C6H22F4N2Sn in P-1 by r2SCAN+D3(BJ) (remark: doubtful) → cell volume per atom 8 Å³ per atom
tetragonal Pd3InSn2 in P4mm by r2SCAN+rVV10 → ρ 9.960 g/cm^3, mean NN distance 2.723 angstrom, unit-cell edge length a 3.588 angstrom, c-axis length 8.697 angstrom, mean distance between the Pd site and its first-shell neighbors 2.823 angstrom
orthorhombic Sr4Cu6AlGa in Fmm2, cell parameters taken from Sr4Au6AlGa by r²SCAN → density of states N(E) averaged over approximately EF ± 0.4 eV 0.564 states/eV per atom
cubic Co8Fe4AlSi3 in Pm-3m by PBEsol+DMFT → maximum dynamically screened moment of a d shell in the paramagnetic state 2.541 μB, highest instantaneous on-site magnetic moment of the d electrons 2.746 μB